Calculated properties

tetradymite-type Bi2Te2Se, +1.5% uniaxial strain along [1-100]; LDA; E_strained − E_unstrained 1.260 meV atom⁻¹; applied uniaxial stress (σ > 0 for tension) 0.870 GPa